Compound; Space group; Method; Remark; Formation energy referenced to the I-42m phases of Hf2ZrTiO8 and Nb2ZrTiO8 [meV/atom]
tetragonal HfNbZrTiO8; I-4, #82; MACE-MPA-0 (machine-learned potential); doubtful: the cell and its end members may not have kept one structure; -29.62